First-principles data

With DD-RSH-CAM, we obtain for interstitial Fe in monoclinic B4C in Cm a distance from the Fe atom to its nearest neighbour, B (charge +2) of 2.03 Å, a distance from the Fe atom to its nearest neighbour, B (charge +1) of 2.02 Å, a distance from the Fe atom to its nearest neighbour, B (charge 0) of 1.96 Å and a distance from the Fe atom to its nearest neighbour, B (charge -1) of 1.93 Å.